Simulation summary

post-reaction complex for the gas-phase ligand metathesis Hf(CH3)3F + Al(CH3)3 → Hf(CH3)4 + Al(CH3)2F, multiplicity: singlet | ωB97X-D3(BJ) | entropy relative to the separated reactants at 298 K and 1 bar: -191.9 J/(mol K) | Hirshfeld group charge Q of the atoms originating from the first reactant: 0.01 e
the reactant complex of the gas-phase protolysis MoCl4 + CH3CH2OH → Mo(CH3CH2O)Cl3 + HCl, triplet | ωB97X-D3(BJ) | entropy relative to the separated reactants at 298 K and 1 bar: -152.5 J/(mol K) | Hirshfeld group charge Q of the atoms originating from the first reactant: -0.20 e | net spin population (α − β) on the first reactant moiety: 1.96
the reactant complex of the gas-phase protolysis YCl3 + CH3CH(CH3)OH → Y(CH3CH(CH3)O)Cl2 + HCl, singlet | ωB97X-D3(BJ) | entropy relative to the separated reactants at 298 K and 1 bar: -160.8 J/(mol K) | Hirshfeld group charge Q of the atoms originating from the first reactant: -0.33 e
encounter complex in the gas-phase protolytic reaction of Ta(CH3O)2(OH)3 with H2O yielding Ta(CH3O)(OH)4 and CH3OH, multiplicity: singlet | ωB97X-D3(BJ) | entropy relative to the separated reactants at 298 K and 1 bar: -143.9 J/(mol K) | Hirshfeld group charge Q of the atoms originating from the first reactant: -0.15 e
intermediate of the gas-phase ligand exchange WO2Cl2 + Al(N(CH3)2)3 → WO2(N(CH3)2)Cl + Al(N(CH3)2)2Cl, on the singlet surface, new bonds made with the old ones still present | ωB97X-D3(BJ) | entropy relative to the separated reactants at 298 K and 1 bar: -189.1 J/(mol K) | Hirshfeld group charge Q of the atoms originating from the first reactant: -0.12 e
reactant complex for gas-phase abstraction from Ta(CH3)3Cl2 by atomic chlorine to give Ta(CH2)(CH3)2Cl2 and HCl, doublet spin state | ωB97X-D3(BJ) | entropy relative to the separated reactants at 298 K and 1 bar: -120.0 J/(mol K) | length of the additional Ta-Cl bond between the two reactants: 2.56 Å | Ta-Cl Mayer bond order (extra bond between the reactants): 0.53 | Cl–Cl distance (additional bond between the reactants): 2.49 Å | Cl-Cl Mayer index, additional bond between the reaction partners: 0.48 | Hirshfeld group charge Q of the atoms originating from the first reactant: 0.03 e
encounter complex in the gas-phase protolytic reaction of RuCl2(CO)3 with HI yielding RuClI(CO)3 and HCl, multiplicity: singlet | ωB97X-D3(BJ) | entropy relative to the separated reactants at 298 K and 1 bar: -136.3 J/(mol K) | Hirshfeld group charge Q of the atoms originating from the first reactant: -0.25 e
product complex of the gas-phase ligand exchange Ti(CH3CH(CH3)O)4 + Al(CH3)3 → Ti(CH3CH(CH3)O)3(CH3) + Al(CH3CH(CH3)O)(CH3)2, multiplicity: singlet | ωB97X-D3(BJ) | entropy relative to the separated reactants at 298 K and 1 bar: -220.8 J/(mol K) | length of the additional O-Al bond between the two reactants: 1.84 Å | O-Al Mayer bond order (extra bond between the reactants): 0.58 | Hirshfeld group charge Q of the atoms originating from the first reactant: 0.15 e
RC for gas-phase oxidative addition of HF at Rh(Me-amd)(CO) (→ RhH(Me-amd)F(CO)), singlet; Me-amd: N,N'-dimethylacetamidinate | ωB97X-D3(BJ) | entropy relative to the separated reactants at 298 K and 1 bar: -132.3 J/(mol K) | Hirshfeld group charge Q of the atoms originating from the first reactant: 0.16 e
the reactant complex of the gas-phase protolysis Ti(NH2)Br3 + NH3 → Ti(NH2)2Br2 + HBr, singlet | ωB97X-D3(BJ) | entropy relative to the separated reactants at 298 K and 1 bar: -159.8 J/(mol K) | Hirshfeld group charge Q of the atoms originating from the first reactant: -0.22 e
an intermediate of the gas-phase ligand exchange HfF4 + Al(N(CH3)2)3 → Hf(N(CH3)2)F3 + Al(N(CH3)2)2F, singlet, with both the old and the new bonds | ωB97X-D3(BJ) | entropy relative to the separated reactants at 298 K and 1 bar: -178.2 J/(mol K) | length of the additional Hf-N bond between the two reactants: 2.37 Å | Hf-N Mayer bond order (extra bond between the reactants): 0.44 | Hirshfeld group charge Q of the atoms originating from the first reactant: -0.25 e
reactant complex of the protolysis reaction WOCl4 + HN(CH3)2 → WO(N(CH3)2)Cl3 + HCl in the gas phase, multiplicity: singlet | ωB97X-D3(BJ) | entropy relative to the separated reactants at 298 K and 1 bar: -177.1 J/(mol K) | Hirshfeld group charge Q of the atoms originating from the first reactant: -0.16 e
product complex of the gas-phase reaction CoCp2 + SiCl(OSiH3)3 → CoCpCl + Si(OSiH3)3(cyclo[CHCHCHCHCH]), doublet; second reactant: a molecular model of a chloride; surface modeled: silica | ωB97X-D3(BJ) | entropy relative to the separated reactants at 298 K and 1 bar: -209.6 J/(mol K) | Hirshfeld group charge Q of the atoms originating from the first reactant: 0.27 e | net spin population (α − β) on the first reactant moiety: 0.98
the reactant complex of the gas-phase oxidative addition Rh(hfac)(CO) + SiH2Cl2 → Rh(SiH2Cl)(hfac)Cl(CO), singlet; hfac: hexafluoroacetylacetonate | ωB97X-D3(BJ) | entropy relative to the separated reactants at 298 K and 1 bar: -174.2 J/(mol K) | Hirshfeld group charge Q of the atoms originating from the first reactant: -0.12 e
reactant complex of the gas-phase ligand exchange Zr(N(CH3)2)4 + Zn(C2H5)2 → Zr(N(CH3)2)3(C2H5) + Zn(N(CH3)2)(C2H5), multiplicity: singlet | ωB97X-D3(BJ) | entropy relative to the separated reactants at 298 K and 1 bar: -199.8 J/(mol K) | Hirshfeld group charge Q of the atoms originating from the first reactant: 0.13 e
the reactant complex of the gas-phase protolysis YCp3 + CH3OH → Y(CH3O)Cp2 + CpH, singlet | ωB97X-D3(BJ) | entropy relative to the separated reactants at 298 K and 1 bar: -143.9 J/(mol K) | Hirshfeld group charge Q of the atoms originating from the first reactant: -0.20 e